Calculated properties

| Crystal | Space group | Functional | Result |
|---|---|---|---|
| MnCrVSe4 (manganese chromium vanadium selenide) | Cm, no. 8 | r2SCAN meta-GGA | worst-axis ρ0λ 198 ×10⁻¹⁶ Ω m²; current spin polarization 100 % |
| LaCu4P3 (lanthanum copper phosphide) | P4/mmm, no. 123 | r2SCAN meta-GGA | unscreened Drude plasma frequency ħω_p 4.25 eV; smallest principal Drude plasma energy ħω_p 4.11 eV; ħω of the lowest plasmon 15.88 eV; negative of the ratio of the real to the imaginary part of the permittivity at 633 nm 0.35; solar absorptivity of the opaque material 47 %; visible light transmission (VLT) through a 10 nm film 53 % |
| Hf6Ru7Ga16 | Fm-3m | r2SCAN meta-GGA | electric field gradient Vzz at Hf 21.1 ×10²¹ V/m²; quadrupole asymmetry parameter for hafnium 0.00; Hf quadrupolar coupling magnitude 1721 MHz; highest ν_NQR(Hf) 369 MHz |
| K2Pu3Cl8 | C2/m | r2SCAN+rVV10 | conduction-band effective mass along c 2.0 m0; electron effective mass along b 4.6 m0 |
| GeSiTi | Fdd2, no. 43 | r2SCAN meta-GGA | elastic modulus c44 74.8 GPa; elastic modulus c55 106 GPa; elastic modulus c66 102 GPa |
| Al(C4O4)(OH)·3H2O | P-1, no. 2 | r2SCAN+rVV10 | per-atom electron population of the occupied Al(3p) states 0.7; aluminum 3p band centre (filled states only, valence band top at zero) -6.23 eV; per-atom electron population of the occupied H(1s) states 0.4; hydrogen 1s band centre (filled states only, valence band top at zero) -8.00 eV; per-atom electron population of the occupied C(2p) states 2.2; carbon 2p band centre (filled states only, valence band top at zero) -5.95 eV |
| SrMg2S3 (strontium magnesium sulfide) | P-3m1, no. 164 | r2SCAN meta-GGA | per-atom electron population of the occupied S(3p) states 5.5; sulfur 3p band centre (filled states only, valence band top at zero) -1.81 eV |
| La2ZrN2S2 | I4/mmm | r2SCAN shifted to the HSE06 gap | static refractive index n(0) 2.76; optical permittivity ε_opt 7.60; n at 589 nm 2.93; optical birefringence (λ → ∞) 0.053; optical birefringence at 589 nm 0.137; photon energy at which the direct absorption coefficient reaches 1 μm⁻¹ 1.67 eV |
| Ag2MnPuO6 (silver manganese plutonium oxide) | R-3, no. 148 | r2SCAN meta-GGA | valence band effective density of states Nv at 300 K 4.5e+20 cm^-3; VB1–VB2 splitting in the spin channel of the VBM 0.11 eV; E_VBM − E_VBM(opposite spin) 0.39 eV |
| intermetallic Zr2Rh3Cu | P-3m1, no. 164 | r2SCAN meta-GGA | elastic modulus c11 276 GPa; elastic modulus c12 165 GPa; elastic modulus c13 126 GPa; elastic modulus c33 308 GPa; elastic modulus c44 17.7 GPa; elastic modulus c14 -25.5 GPa |
| Sc2CrF8 (scandium chromium fluoride) | C2/m, no. 12 | HSE06 hybrid DFT | computed smallest direct band-gap energy Eg,dir 3.98 eV |
| C12H8N2O4Zn | Fdd2, no. 43 | r2SCAN+rVV10 | mean Bader basin volume V_Bader of N 14.3 Å³; mean Bader basin volume V_Bader of H 5.9 Å³; mean Bader basin volume V_Bader of Zn 10.2 Å³; mean Bader basin volume V_Bader of C 9.7 Å³; mean Bader basin volume V_Bader of O 16.8 Å³ |
| TiCrMnAl | F-43m | r2SCAN meta-GGA | reflectance at a wavelength of 450 nm 50 %; reflectance at a wavelength of 550 nm 53 %; reflectance at a wavelength of 633 nm 54 %; reflectance at a wavelength of 650 nm 54 % |
| intermetallic Zr3RhIr2Ga3 | P-62m, no. 189 | r2SCAN meta-GGA | unscreened Drude plasma frequency ħω_p 3.45 eV; smallest principal Drude plasma energy ħω_p 2.36 eV; ħω of the lowest plasmon 17.13 eV; solar absorptivity of the opaque material 47 %; visible light transmission (VLT) through a 10 nm film 17 %; hyperbolic spectral bandwidth Δ(ħω) 0.00 eV |
| Ni2PtSi (nickel platinum silicide) | Fmmm, no. 69 | r2SCAN meta-GGA | elastic modulus c44 89.4 GPa; elastic modulus c55 119 GPa; elastic modulus c66 82.8 GPa |
| Li2TlYBr6 (lithium thallium yttrium bromide) | R3, no. 146 | r2SCAN meta-GGA | Eg (r2SCAN, no SOC) 4.06 eV |
| EuPaP2 (europium protactinium phosphide) | R-3m, no. 166 | r2SCAN meta-GGA | density of states at the Fermi level with spin-orbit coupling 1.14 per eV per atom |
| Sr2IrCuC (strontium iridium copper carbide) | P4/mmm, no. 123 | r2SCAN meta-GGA | strontium 4d density of states at the Fermi energy per eV per strontium atom 0.41; iridium 5d density of states at the Fermi energy per eV per iridium atom 0.29; copper 3d density of states at the Fermi energy per eV per copper atom 0.032; carbon 2p density of states at the Fermi energy per eV per carbon atom 0.24 |
| Ca3FeRhO6 (calcium iron rhodium oxide) | R-3c, no. 167 | r2SCAN+U | Pugh's ratio B/G 2.02; vl 6.87 km/s; transverse speed of sound 3.75 km/s; mean sound velocity vm 4.19 km/s; Debye temp. 547 K; minimum lattice thermal conductivity κ_min 1.5 W m-1 K-1 |
| B2Ca2O6Zn | C2/m, no. 12 | r2SCAN shifted to the HSE06 gap | index of refraction at 589 nm for light polarized 6° from the c-axis 1.74; refractive index at 589 nm for light polarized along b 1.78; principal refractive index at 589 nm (axis close to the bc-plane normal) 1.80 |
| Hf2CrNi9 | P4/mmm | r2SCAN meta-GGA | computed band gap in the presence of spin-orbit coupling 0.00 eV |
| C13H14O4 | P-1 | r2SCAN+rVV10 | Pugh's ratio B/G 3.11; vl 3.94 km/s; transverse speed of sound 1.87 km/s; mean sound velocity vm 2.10 km/s; Debye temp. 296 K; minimum lattice thermal conductivity κ_min 0.96 W m-1 K-1 |
| In7GaSn4 | C2/m | r2SCAN meta-GGA | worst-axis ρ0λ 15.4 ×10⁻¹⁶ Ω m² |
| intermetallic Y2Pt | Cmc21, no. 36 | r2SCAN meta-GGA | average Bader charge of Y 1.33 e; average Bader charge of Pt -2.65 e |